{"formula": "monoclinic CoGe (100) surface", "sg": "C2/m", "case": "11.3 Å thick film", "xc": "MACE-MPA-0 (machine-learned potential)", "surface energy [J/m2]": 1.71}
{"formula": "tetragonal Nb3NiZn (110) surface", "sg": "I4mm", "case": "7.0 Å thick film", "xc": "DFT-PBE", "surface energy [J/m2]": 1.86}
{"formula": "Li2AuP", "sg": "P63/mmc", "case": "(0001) surface, 11.7 Å film", "xc": "PET-OMat-S (machine-learned potential)", "surface energy [J/m2]": 0.39}
{"formula": "monoclinic AlGa5P6 (010) surface", "sg": "Cm", "case": "11.7 Å thick film", "xc": "SevenNet-0 (machine-learned potential)", "surface energy [J/m2]": 0.69}